DFT results

* La<sub>3</sub>V<sub>2</sub>N<sub>6</sub> [I4/mmm], r2SCAN-relaxed structure: LAK Fermi velocity averaged over the Fermi surface 4.56 ×10⁵ m/s
* Mg2Ir5GeB2 [P4/mbm], r2SCAN structure: LAK Fermi velocity averaged over the Fermi surface 8.48 ×10⁵ m/s
* Zr<sub>3</sub>Cu<sub>4</sub>Ge<sub>2</sub> [P-62m], r2SCAN-relaxed structure: r2SCAN Fermi velocity averaged over the Fermi surface 2.96 ×10⁵ m/s
* ZrPd<sub>2</sub> [I4/mmm], r2SCAN-relaxed structure: r2SCAN + SOC (remark: the lattice has imaginary phonons at 295 K in one or more functionals) Fermi velocity averaged over the Fermi surface 5.18 ×10⁵ m/s
* LaRhGe<sub>2</sub> [Cmcm], r2SCAN-optimized geometry with lattice parameters c < a < b: r2SCAN Fermi velocity averaged over the Fermi surface 6.44 ×10⁵ m/s
* D019 La<sub>3</sub>Al, r2SCAN-relaxed structure: r2SCAN + SOC Fermi velocity averaged over the Fermi surface 3.70 ×10⁵ m/s
* ScRuSi [P-62m], r2SCAN structure: PBEsol Fermi velocity averaged over the Fermi surface 3.70 ×10⁵ m/s
* ZrMoP [P-62m], r2SCAN structure: r2SCAN + SOC Fermi velocity averaged over the Fermi surface 3.16 ×10⁵ m/s
* MgPd<sub>5</sub>P [P4/mmm], r2SCAN-relaxed structure: LAK Fermi velocity averaged over the Fermi surface 6.76 ×10⁵ m/s
* parkerite-type Pd<sub>3</sub>Bi<sub>2</sub>Se<sub>2</sub>, r²SCAN geometry, cell setting with c < b < a: HSE06 Fermi velocity averaged over the Fermi surface 7.64 ×10⁵ m/s
* CsCl-type ScAu, r2SCAN-relaxed structure: r2SCAN (remark: the lattice has imaginary phonons at 295 K in one or more functionals) Fermi velocity averaged over the Fermi surface 6.88 ×10⁵ m/s
* Y<sub>5</sub>Pd<sub>2</sub>In<sub>4</sub> [Pbam], r2SCAN-optimized geometry with lattice parameters c < a < b: r2SCAN Fermi velocity averaged over the Fermi surface 3.91 ×10⁵ m/s
* RbCu<sub>4</sub>Se<sub>3</sub> [P4/mmm], r2SCAN-relaxed structure: PBEsol Fermi velocity averaged over the Fermi surface 3.37 ×10⁵ m/s
* YRu2P2 [I4/mmm], r2SCAN structure: LAK Fermi velocity averaged over the Fermi surface 6.22 ×10⁵ m/s
* Zr<sub>9</sub>Pt<sub>11</sub> [I4/m], r2SCAN-relaxed structure: r2SCAN + SOC Fermi velocity averaged over the Fermi surface 2.37 ×10⁵ m/s
* V<sub>2</sub>CAs MAX phase, r2SCAN-relaxed structure: LAK Fermi velocity averaged over the Fermi surface 4.02 ×10⁵ m/s
* Cu<sub>2</sub>HfIn [Fm-3m], r2SCAN-relaxed structure: r2SCAN Fermi velocity averaged over the Fermi surface 7.99 ×10⁵ m/s
* Zr<sub>2</sub>Cu [C2/m], relaxed using the r2SCAN functional, b the shortest axis and a the longest: HSE06 Fermi velocity averaged over the Fermi surface 3.35 ×10⁵ m/s
* Ca<sub>5</sub>Au<sub>2</sub> [C2/c], relaxed using the r2SCAN functional, b the shortest axis and a the longest: LAK Fermi velocity averaged over the Fermi surface 4.09 ×10⁵ m/s
* SrPdGe<sub>3</sub> [I4mm], r2SCAN-relaxed structure: PBEsol Fermi velocity averaged over the Fermi surface 8.30 ×10⁵ m/s
* LaZn<sub>5</sub> [P6/mmm], r2SCAN-relaxed structure: PBEsol Fermi velocity averaged over the Fermi surface 5.94 ×10⁵ m/s
* CaCu<sub>2</sub>Sn<sub>2</sub> [C2/m], relaxed using the r2SCAN functional, b the shortest axis and a the longest: HSE06 Fermi velocity averaged over the Fermi surface 9.66 ×10⁵ m/s
* Pd<sub>3</sub>Ga<sub>7</sub> [Im-3m], r2SCAN-relaxed structure: r2SCAN Fermi velocity averaged over the Fermi surface 9.72 ×10⁵ m/s
* CaAu<sub>2</sub>Si<sub>2</sub> [I4/mmm], r2SCAN-relaxed structure: r2SCAN Fermi velocity averaged over the Fermi surface 9.92 ×10⁵ m/s
* TaRhSi [Pnma], r2SCAN structure, axes b < a < c: HSE06 Fermi velocity averaged over the Fermi surface 3.80 ×10⁵ m/s
* LaAl [Cmcm], r²SCAN geometry, cell setting with c < b < a: PBEsol Fermi velocity averaged over the Fermi surface 4.01 ×10⁵ m/s
* PtAg<sub>3</sub> [Pm-3m], r2SCAN-relaxed structure: r2SCAN + SOC Fermi velocity averaged over the Fermi surface 10.2 ×10⁵ m/s
* HfCo<sub>3</sub>B<sub>2</sub> [P6/mmm], r2SCAN-relaxed structure: r2SCAN + SOC (remark: the lattice has imaginary phonons at 295 K in one or more functionals) Fermi velocity averaged over the Fermi surface 5.03 ×10⁵ m/s
* Ta<sub>5</sub>GeB<sub>2</sub> [I4/mcm], r2SCAN-relaxed structure: LAK Fermi velocity averaged over the Fermi surface 5.26 ×10⁵ m/s
* Ta<sub>2</sub>Be<sub>17</sub> [R-3m], r2SCAN-relaxed structure: r2SCAN Fermi velocity averaged over the Fermi surface 6.39 ×10⁵ m/s
* Zr<sub>6</sub>PtSb<sub>2</sub> [P-62m], r2SCAN-relaxed structure: HSE06 Fermi velocity averaged over the Fermi surface 4.68 ×10⁵ m/s
* B2 YAu [Pm-3m], r2SCAN structure: r2SCAN Fermi velocity averaged over the Fermi surface 7.60 ×10⁵ m/s